Computed values

crystal  case  functional  remark  result
a free-standing (101) film of 4 cation layers cut from polar orthorhombic (Pca21) Hf0.5Zr0.5O2  polar axis c, Hf and Zr in alternate planes, with 1 × (F⁻ added on the positive face and O replaced by F on the negative face) per 37 Å² cell  r2SCAN+rVV10  not checked against measurements  separation of cation layers 1 and 2 (layer 1 at the face with positive polarization charge) 1.609 Å; separation of cation layers 2 and 3 (layer 1 at the face with positive polarization charge) 1.972 Å; separation of cation layers 3 and 4 (layer 1 at the face with positive polarization charge) 1.573 Å
slab model of the tetragonal HfO2 (001) surface (P42/nmc, free-standing, 6 cation layers)  indexed with a = 3.6 Å, b = 3.6 Å, c = 5.2 Å, slab cell relaxed in plane, per-area values normalized to the as-cut area, no adsorbates  r2SCAN+rVV10  not checked against measurements; the film left that phase as it relaxed, and what it became depends on the search  d_1,2 (cation layers numbered from the surface, mean of both surfaces) 2.436 Å; d_2,3 (cation layers numbered from the surface, mean of both surfaces) 2.727 Å; d_3,4 (cation layers numbered from the surface, mean of both surfaces) 2.426 Å
a free-standing (011) film of 12 cation layers cut from polar orthorhombic (Pca21) ZrO2  polar axis c, 1×2 cell, with 1 × (O²⁻ added on the positive face and O²⁻ taken off on the negative face) per 76 Å² cell  r2SCAN+rVV10  not checked against measurements  separation of cation layers 1 and 2 (layer 1 at the face with positive polarization charge) 1.496 Å; separation of cation layers 2 and 3 (layer 1 at the face with positive polarization charge) 1.882 Å; separation of cation layers 3 and 4 (layer 1 at the face with positive polarization charge) 1.750 Å; separation of cation layers 4 and 5 (layer 1 at the face with positive polarization charge) 1.803 Å; separation of cation layers 5 and 6 (layer 1 at the face with positive polarization charge) 1.779 Å; separation of cation layers 6 and 7 (layer 1 at the face with positive polarization charge) 1.799 Å